Computed values

B4Mo2Ti3W [No. 38], neutral N_{i} defect, periodic cell with 30 atoms; r2SCAN+SOC; density of electronic states g(E) within roughly 0.4 eV on either side of the Fermi level: 0.304 states/eV per atom
NaS2Tb [No. 166], neutral V_{Tb} defect, supercell size: 28 atoms, reference: pure elements; PBEsol; ΔEf: 7.6 eV